Computed values

formula & symmetry & system & theory & remark & result \\
\hline
LaPd$_{2}$Pt$_{3}$ & P6/mmm, hexagonal & interstitial O (O$_{\mathrm{i}}$) & DFT (r2SCAN) & - & binding energy of one added O atom 1.32 eV; volume that one added O atom takes up 5.3 Å³; change of the cell's net moment with one O atom added 0.00 μB \\
CaGaGe & P6$_{3}$/mmc, hexagonal & - & DFT (r2SCAN) & - & density 4.56 g/cm³; energy above competing phases -22 meV/atom; cohesive energy 3.55 eV/atom; states at Fermi level 0.24 per eV per atom \\
C14 TaMn$_{2}$ & - & - & DFT (r2SCAN) & - & largest atomic moment 2.76 μB; magnetisation 0.00 T; size of the spin polarisation at Fermi level 0.00 %; lead of parallel spins over the best other order -90 meV per magnetic atom \\
Mg$_{3}$Co$_{3}$(AsO$_{4}$)$_{4}$ & P2$_{1}$/c, monoclinic & - & r²SCAN+U & - & largest atomic moment 2.56 μB; magnetisation 0.00 T; lead of parallel spins over the best other order -6 meV per magnetic atom \\
NaInS$_{2}$ & Pna2$_{1}$, orthorhombic & - & an optimally tuned hybrid (PBE-based, with a spin-orbit correction) & - & calculated excess of the least direct gap over the band gap, by the optimally tuned hybrid 0.00 eV \\
Mn$_{6}$AuAs$_{7}$O$_{24}$ & P2$_{1}$/m, monoclinic & neutral missing O atom (VO), O-rich & r²SCAN+U & - & formation energy 0.80 eV \\
Tl$_{2}$Ag$_{2}$GeTe$_{4}$ & Fmm2, orthorhombic & - & r²SCAN+rVV10 & - & net magnetic moment 0.00 μB/atom \\
CuMg$_{2}$GaSe$_{4}$ & I-42m, tetragonal & - & r²SCAN+rVV10 & - & density 4.35 g/cm³; energy above competing phases 42 meV/atom; cohesive energy 3.68 eV/atom \\
Ti$_{4}$GeSi$_{7}$ & P-1, triclinic & - & DFT (r2SCAN) & 44% if the elements aren't told apart & share of the equilibrium shape on its main form of face 12 % \\
InGaN$_{2}$ & Pmc2$_{1}$, orthorhombic & - & hybrid DFT (HSE06) & - & formation energy -0.21 eV/atom \\
La4SnTe3 & I4/mmm & (101) surface & r²SCAN+rVV10 & - & surface energy 0.86 J/m2 \\
NdFeO3 & Pnma & - & r²SCAN+U & - & shear modulus 86 GPa; Young's modulus 222 GPa \\
Ag8RhV7F48 & R-3 & - & r²SCANh & - & calculated band gap 0.79 eV \\
perovskite CaNbO$_{3}$ & - & (001) surface & r²SCAN+rVV10 & - & work function 2.90 eV \\
MnCoAl$_{5}$ & Cmcm, orthorhombic & elements: metals & DFT (r2SCAN) & - & energy of the cheapest swap of two unlike atoms 0.08 eV \\
NdP$_{3}$O$_{9}$·3H$_{2}$O & P-6, hexagonal & - & hybrid DFT (HSE06) & 4f levels left out & calculated least direct gap 7.67 eV; calculated band gap with spin-orbit coupling 7.37 eV \\